compound & symmetry & theory & result \\
\hline
Sr$_3$TeO$_6$ (tristrontium tellurate) & P2$_1$/c & PBE & density ρ 5.27 g/cm3; formation energy ΔE$_{cp}$ relative to the most competing phases -154 meV per atom; cohesive energy E$_c$ 4.91 eV/atom \\
Ni$_3$CuO$_4$ & I4/mmm & r2SCAN & site magnetic moment (max.) 1.57 μB; magnetization 0.00 T; modulus of the electron spin polarization P(E$_F$) 0.0 % \\